First-principles data

At the rVV10 level, Li$_2$TeI$_6$ (space group R$\bar{3}$) (remark: doubtful) shows an electron effective mass of 0.89 electron masses.